DFT results

DFT (PBEsol) run on Ti3In2, (10-11)-oriented film, approx. thickness: 8 Å, orientation: {411} (parent cubic basis), substitution: Tl for outermost In finished: net magnetic moment μ = 0.25 μ_B/atom
mBEEF run on CeAu4Zn2(1 0 0) slab in I4/mmm, film thickness 6.9 Å finished: net magnetic moment μ = 0.17 μ_B/atom
DFT (r2SCAN) run on cesium silver iron chloride(1 1 0) slab in Fm-3m, film thickness 10.7 Å (remark: not the ground state) finished: net magnetic moment μ = 0.50 μ_B/atom
DFT (r2SCAN) run on MnBiS2Cl(0 1 0) slab in Pnma, film thickness 7.7 Å (remark: not the ground state) finished: net magnetic moment μ = 1.00 μ_B/atom
DFT-LDA run on TaCo5 in Cmmm, (100) surface, 3.6 Å film finished: net magnetic moment μ = 1.01 μ_B/atom
DFT (PBEsol) run on CrIr4 in I4/m, (001) surface, 9.4 Å film finished: net magnetic moment μ = 0.26 μ_B/atom
BEEF-vdW run on nickel tungstate in P2_1/c finished: net magnetic moment μ = 0.33 μ_B/atom
DFT (r2SCAN) run on TlFeBr4(0 0 1) slab in Pnna, film thickness 10.1 Å (remark: not the ground state) finished: net magnetic moment μ = 0.83 μ_B/atom
HISS run on Co5Si(1 1 0) slab in P4/mmm, film thickness 3.6 Å (remark: doubtful: the cells may be in different spin or electronic states, so their differences needn't come from the stated change) finished: net magnetic moment μ = 1.56 μ_B/atom
rMS-RPBEl run on Fe2Al(1 0 0) slab in I4/mmm, film thickness 7.2 Å finished: net magnetic moment μ = 1.67 μ_B/atom
DFT (PBEsol) run on BaMoWO6 in P312 finished: net magnetic moment μ = 0.22 μ_B/atom
hybrid DFT (HSE06) run on Ir3Co(1 0 0) slab in I4/mmm, film thickness 7.5 Å finished: net magnetic moment μ = 0.84 μ_B/atom
DFT (r2SCAN) run on CsUAuSe3 in Cmcm, (110) surface, 8.0 Å film finished: net magnetic moment μ = 0.33 μ_B/atom